IrSbS(100) surface in Pca21, orthorhombic, 12.1 Å thick film
functional: DFT-HSE06
computed smallest direct gap: 0.907 eV